Simulation summary

Crystal & Symmetry & Case & Functional & Remark & Result \\
\hline
Ge on Ta's site in amorphous Ta50N32O18 & - & mean over sites & RPBE on r²SCAN geometries & not checked against measurements; a learned potential made the glass; some hops end in hardly any well; sites were chosen for an easy hop of the host's atom & barrier to hop into a neighbouring Ta vacancy 1.89 eV \\
solid Re(C8H7)(CO)3 (C8H7 has SMILES C1=Cc2ccc[c-]2C1) & - & crystal of discrete molecules packed in P-1, 2 f.u. in the primitive cell & PBE0-D4//rev-vdW-DF2 & the same calculation in rev-vdW-DF2 missed its lab check on differences between like compounds & static sublimation energy (no vibrations) 99.8 kJ/mol; sublimation enthalpy at 298 K 94.1 kJ/mol; D4 dispersion part of the static sublimation energy 97.1 kJ/mol \\
0.25 ML O(hcp)/Ru(0001)-(2×2) & - & C atom (in C12H9Co2O6; bonded to O and Co, and to O and Ru of the surface) of reacted dicobalt hexacarbonyl tert-butylacetylene (split into C12H9Co2O6 (on O and Ru) and H (on Ru)), surface coverage 0.57 nm⁻² & PBEsol ΔSCF on r²SCAN+rVV10 geometries & its lab check passed, but had no case like this; other products may be lower & core-level C 1s binding energy (from the Fermi level, calibrated to one measured line) 286.53 eV \\
anatase TiO$_{2}$ & I4$_{1}$/amd, No. 141 & F$_\text{O}$-Y$_\text{Ti}$ complex, charge +1, spin 1/2, about C2v symmetry, nucleus: Ti with 6 O at 1.82 to 2.14 Å, 2.14 Å from the atom with the most spin, mean of 2 alike & hybrid DFT (HSE06) & a lower, rearranged state exists & principal ⁴⁷Ti hyperfine value (smallest in size) 2.47 MHz; principal ⁴⁷Ti hyperfine value (middle in size) 2.83 MHz; principal ⁴⁷Ti hyperfine value (largest in size) 3.00 MHz; core-polarization part of the isotropic ⁴⁷Ti hyperfine coupling -0.94 MHz \\